First-principles data

Formula & System & Theory & Remark & Result \\
\hline
N on O's site with added H near the interface of amorphous Al2O3 on β-Ga2O3(-201) & 1.1 Å into the β-Ga2O3 from interface 1 & HSE06 & one site in one model; a metastable level; the passivant doesn't stay bonded at the defect; its depth differs with its charge; this method missed its lab check & ε(+1/0) above the β-Ga$_{2}$O$_{3}$ valence band maximum 1.10 eV \\
H_i near a-SiO$_{2}$ on β-Ga$_{2}$O$_{3}$(010) & 2.1 Å into the β-Ga2O3 from interface 2, bonded to 1 O at charge +1, bonded to 1 O at charge -1 & HSE06 & one site in one model; one charge is only metastable; the H stays a proton, with its electrons on the stack's own atoms; this method missed its lab check & ε(+1/-1) above the β-Ga$_{2}$O$_{3}$ valence band maximum 4.37 eV; transition level below conduction band of β-Ga2O3 (+1/-1) -0.18 eV; ε(+1/-1) − E$_{VBM}$, a-SiO$_{2}$ 4.14 eV; E$_{CBM}$(a-SiO$_{2}$) − ε(+1/-1) 3.33 eV \\